DFT results

Crystal & Space group & System & Functional & Remark & Result \\
\hline
cubic Cu & Fm$\bar{3}$m & substitutional Ca on the Cu site at the (111) extrinsic stacking fault & r2SCAN & not checked against measurements & segregation energy (on the site nearest the fault plane, negative if bound) -0.063 eV \\
Nb & Im-3m & Ti on Nb's site at the top of the slip by 1/2[1-11] on (110) & RPBE on r2SCAN geometries & not checked against measurements & segregation energy (on the site nearest the fault plane, negative if bound) -0.106 eV \\
cubic Si & Fd$\bar{3}$m & interstitial copper at a coherent (111) twin boundary, q = +1 & r2SCAN (VASP) & not checked against measurements & segregation energy (on the lowest site in the fault, negative if bound) -0.026 eV \\
cubic Ir & Fm$\bar{3}$m & Ir-site Cd at the energy barrier top for 1/6[11$\bar{2}$] shear on (111) & r2SCAN & not checked against measurements & segregation energy (on the site nearest the fault plane, negative if bound) -0.333 eV; change in the fault energy per 1% of sites (estimated for a dilute random solution) -13.6 mJ/m² \\
substitutional Sn at the Ni site 1.7 Å below the Ni/Si-terminated NiSi(111) surface & - & b < a < c setting, Sn relaxes off-site & rev-vdW-DF2 & this method missed its lab check on pure metals; metastable, as the impurity lies over 1 eV lower away from the site; reference state: metastable, as a structure with a displaced host atom lies over 1 eV lower & segregation energy (from the like site 4.0 Å deep, negative if this site is favored) -1.20 eV \\
hexagonal GaN & P6$_3$mc & interstitial hydrogen at an extrinsic stacking fault (ESF) on the (0001) plane, q = +1 & r2SCAN & not checked against measurements & segregation energy (on the lowest site in or beside the fault, negative if bound, from the side of the polar fault on which the guest's energy is lower) 0.008 eV \\
cubic TiN & Fm$\bar{3}$m & Cr substituting for Ti at the cation-centred (111) coherent twin boundary & PBEsol on r2SCAN geometries & not checked against measurements; this method finds another magnetic state & segregation energy (on the site nearest the fault plane, negative if bound) 0.124 eV; segregation energy (on the lowest site near the fault, negative if bound) -0.012 eV \\
cubic RhAl & Pm$\bar{3}$m & Si substituting for Rh at the (110) antiphase boundary, R = 1/2[1$\bar{1}$1], after in-plane sliding away from the ideal structure & r2SCAN & not checked against measurements & segregation energy (on the site nearest the fault plane, negative if bound) -1.500 eV \\
hexagonal ZnO & P6$_3$mc & Al_Zn at the PSF on the (11$\bar{2}$0) plane, fault vector 1/2[1$\bar{1}$01], defect charge q = +1 & PBEsol on r2SCAN geometries & not checked against measurements & segregation energy (on the site nearest the fault plane, negative if bound) 0.058 eV; segregation energy (on the lowest site near the fault, negative if bound) -0.103 eV \\
cubic ZnTe & F$\bar{4}$3m & Cu_Zn at the ISF on the (111) plane, q = -1 & HSE06 on r2SCAN geometries & not checked against measurements & segregation energy (on the site nearest the fault plane, negative if bound, from the side of the polar fault on which the guest's energy is lower) 0.025 eV; segregation energy (on the lowest site near the fault, negative if bound, from the side of the polar fault on which the guest's energy is lower) 0.013 eV \\
hexagonal AlN & P6$_3$mc & single N vacancy at the (0001) deformation fault (I2), q = +1 & PBEsol on r2SCAN geometries & not checked against measurements & segregation energy (on the site nearest the fault plane, negative if bound, from the side of the polar fault on which the guest's energy is lower) 0.199 eV; segregation energy (on the lowest site near the fault, negative if bound, from the side of the polar fault on which the guest's energy is lower) 0.048 eV \\
cubic SiC & F$\bar{4}$3m & Ga_Si at the ISF on the (111) plane, q = -1 & HSE06 on r2SCAN geometries (VASP) & not checked against measurements; uncertain by about 0.01 eV from the potential step across the fault & segregation energy (on the site nearest the fault plane, negative if bound, from the side of the polar fault on which the guest's energy is lower) 0.075 eV; segregation energy (on the lowest site near the fault, negative if bound, from the side of the polar fault on which the guest's energy is lower) -0.035 eV \\
cubic Al$_3$Sc & Pm$\bar{3}$m & Ni substituting for Al at the (111) superlattice intrinsic stacking fault (SISF), displacement vector 1/3[$\bar{1}$$\bar{1}$2] & PBEsol on r2SCAN geometries & not checked against measurements; the reference site may not be converged & segregation energy (on the site nearest the fault plane, negative if bound) -0.210 eV \\
hexagonal Os & P6$_3$/mmc & Cd solute atom at an Os lattice site near the I2 SF on (0001) & PBEsol on r2SCAN geometries & not checked against measurements; the reference site may not be converged & segregation energy (on the site nearest the fault plane, negative if bound) -0.877 eV \\
Ta substituting for one Ti atom in the first layer of the Ti(0001) surface & - & - & rev-vdW-DF2 & this method missed its lab check on pure metals; magnetic, but relaxed without spin; reference state: magnetic, but relaxed without spin & segregation energy (from the like site 4.5 Å deep, negative if this site is favored) 0.15 eV \\
W_Pt in Pt(111) (site depth 2.3 Å) & - & - & RPBE on rescaled rev-vdW-DF2 geometries & the same calculation in rev-vdW-DF2 missed its lab check on pure metals; reference state: run without spin, though it may be magnetic & segregation energy (from the like site 4.6 Å deep, negative if this site is favored) -0.16 eV \\